When orthorhombic AgSbSe<sub>2</sub> (silver antimony diselenide) [Pnma, orthorhombic] is calculated with r²SCAN+D4, the magnetic moment is 0.00 μB/atom.
When the (102) surface of Tm2RuAl [P4/mmm] is calculated with r²SCAN, the workfunction is 3.39 eV.
When interstitial Ag in Hg2SnS4 [I-4] is calculated with r²SCAN+rVV10, the partial atomic volume of a single added Ag atom is 31.7 Å^3 and the net spin moment change of the simulation cell after inserting one silver atom is 0.00 μ_B.
When the (101) surface of Rb2Cd2BrCl5 [Pmc21] is calculated with r²SCAN+rVV10, the surface formation energy is 0.38 J/m².
When the rhombohedral intermetallic Ta<sub>4</sub>MnAl<sub>7</sub> (10-11) surface [R-3m, rhombohedral] is calculated with r²SCAN, the workfunction is 4.28 eV.
We ran the study of doping limits (r²SCAN, against HSE06's band edges) on rhombohedral beryllium tin oxide Be<sub>2</sub>SnO<sub>4</sub> [R-3, rhombohedral] and found that its p-type doping limit relative to the valence band maximum is 1.18 eV and its upper limit of the Fermi level under n-type doping, measured down from the CBM is 0.12 eV.
We ran r²SCAN on the (120) surface of Fe4Ni5Al10 [I4/m] and found that its surface formation energy is 1.89 J/m².
We ran r²SCAN on a neutral Sc vacancy (VSc) in tetragonal intermetallic ScAl [P4, tetragonal] (Sc-rich regime) and found that its E<sub>f</sub> is 0.75 eV.